DFT results

Calculations on NbMoIr6 (P-6m2) (+2.4% uniaxial strain along [1-100], other dimensions held) with PBEsol (remark: doubtful: the average over energy may be far from the value at the Fermi level itself, and can even change the other way) yield a DOS near EF (about ±0.2 eV) of 0.491 states/eV per atom.
With TM, we obtain for hexagonal GaCoU (P-62m) ((0001) plane strained biaxially by +0.8%) a DOS near EF (about ±0.2 eV) of 1.089 states/eV per atom, a spin polarization P close to the Fermi level of 33.80 % and a largest local magnetic moment (spin contribution) of 1.553 Bohr magnetons.
Calculations on SrGe2P2 (R-3m) (-1.5% uniaxial strain along [0001]) with r2SCAN+rVV10 yield a DOS near EF (about ±0.2 eV) of 0.043 states/eV per atom, a strain energy Es of 1.302 meV atom⁻¹ and a σ_uniaxial (tensile > 0) of -1.173 GPa.
With LDA, we obtain for trigonal In2Se (P-3m1) a DOS near EF (about ±0.2 eV) of 0.306 states/eV per atom.
Calculations on Ti3VB4 (Cm) (+1.5% uniaxial strain along [100]) with HSE06 yield a DOS near EF (about ±0.2 eV) of 0.302 states/eV per atom.
Calculations on cubic V2U (Fd-3m) with HISS yield a DOS near EF (about ±0.2 eV) of 1.201 states/eV per atom.
Calculations on orthorhombic Zn2Co3B2 (Cmmm) (in the Co3Al2B2 lattice) with HISS yield a DOS near EF (about ±0.2 eV) of 0.158 states/eV per atom, a spin polarization P close to the Fermi level of 9.48 % and a largest local magnetic moment (spin contribution) of 1.869 Bohr magnetons.
With optPBE-vdW, we obtain for Mg2AlO4 (I4/mmm) a DOS near EF (about ±0.2 eV) of 0.606 states/eV per atom.
Calculations on trigonal Sn2AgPd2Au (P3m1) with AM05 yield a DOS near EF (about ±0.2 eV) of 0.334 states/eV per atom.
With r2SCAN, we obtain for orthorhombic IrTa (Pnma) (in the TaCo lattice) a DOS near EF (about ±0.2 eV) of 0.425 states/eV per atom.
With PBEsol, we obtain for tetragonal CuMnYP2 (I-4m2) (remark: not the ground state) a DOS near EF (about ±0.2 eV) of 0.566 states/eV per atom, a spin polarization P close to the Fermi level of -32.92 %, a largest local magnetic moment (spin contribution) of 1.556 Bohr magnetons, a magnetocrystalline anisotropy energy (MAE, easy axis positive) of -0.007 meV atom⁻¹, a magnetocrystalline anisotropy constant K (K > 0 for an easy axis) of -0.083 MJ/m³ and an atomic orbital magnetic moment (most magnetic element) of 0.034 Bohr magnetons.
Calculations on tetragonal FeCuRbTe2 (I-4m2) with r2SCAN (remark: not the ground state; doubtful: the run may have ended in a false, metastable or unconverged electronic or spin state) yield a DOS near EF (about ±0.2 eV) of 0.557 states/eV per atom, a spin polarization P close to the Fermi level of -98.56 % and a largest local magnetic moment (spin contribution) of 3.323 Bohr magnetons.
With r2SCAN, we obtain for monoclinic NiPdTi2Si4 (Pm) (-1.2% [010] uniaxial strain) a DOS near EF (about ±0.2 eV) of 0.370 states/eV per atom, a strain energy Es of 0.904 meV atom⁻¹ and a σ_uniaxial (tensile > 0) of -1.515 GPa.
Calculations on orthorhombic PtNiNb2 (Pmm2) (2 GPa) with r2SCAN yield a DOS near EF (about ±0.2 eV) of 0.965 states/eV per atom and a Fermi velocity averaged over the Fermi surface of 3.369 10⁵ m/s.
With r2SCAN, we obtain for trigonal Al2CuNiCo (P3m1) a DOS near EF (about ±0.2 eV) of 0.539 states/eV per atom.
Calculations on La4Pb2O (I4/mmm) (-3.6% uniaxial strain along [100], other dimensions held) with r2SCAN yield a DOS near EF (about ±0.2 eV) of 1.109 states/eV per atom, a strain energy Es of 15.56 meV atom⁻¹ and a σ_uniaxial (tensile > 0) of -4.764 GPa.
Calculations on tetragonal Au4RhSc5 (P4/mmm) with PBEsol yield a DOS near EF (about ±0.2 eV) of 0.743 states/eV per atom.
Experimentally, Mn3Ge (hexagonal, P63/mmc) has an ordered moment of 2 μB (for Mn, neutron diffraction). With PBEsol+SOC, we obtain for cubic Mn3Ge (Pm-3m) a DOS near EF (about ±0.2 eV) of 1.122 states/eV per atom, a largest local magnetic moment (spin contribution) of 1.671 Bohr magnetons and a maximum on-site orbital magnetic moment (absolute value) of 0.019 Bohr magnetons.
With r2SCAN, we obtain for tetragonal Ga5FeOs4 (P4/mmm) a DOS near EF (about ±0.2 eV) of 0.697 states/eV per atom, a spin polarization P close to the Fermi level of -20.91 % and a largest local magnetic moment (spin contribution) of 2.378 Bohr magnetons.
Calculations on orthorhombic NiTaB (Cmcm) (8 GPa) with r2SCAN yield a DOS near EF (about ±0.2 eV) of 0.316 states/eV per atom.
Calculations on cubic AlPd (P213) with WC yield a DOS near EF (about ±0.2 eV) of 0.269 states/eV per atom.
Calculations on TaMnNi5Rh (Pmmm) (+1.6% uniaxial strain along [010], other dimensions held) with MS1 yield a DOS near EF (about ±0.2 eV) of 0.580 states/eV per atom, a spin polarization P close to the Fermi level of -37.80 %, a largest local magnetic moment (spin contribution) of 3.845 Bohr magnetons, a strain energy Es of 3.201 meV atom⁻¹ and a σ_uniaxial (tensile > 0) of 5.096 GPa.
With AM05, we obtain for BaCaTaNbO6 (F-43m) (+3% uniaxial strain along [001]) a DOS near EF (about ±0.2 eV) of 0.261 states/eV per atom.
Calculations on hexagonal MnSe (P63/mmc) with WC (remark: not the ground state) yield a DOS near EF (about ±0.2 eV) of 0.805 states/eV per atom, a Fermi velocity averaged over the Fermi surface of 3.841 10⁵ m/s, a spin polarization P close to the Fermi level of -8.25 % and a largest local magnetic moment (spin contribution) of 3.628 Bohr magnetons.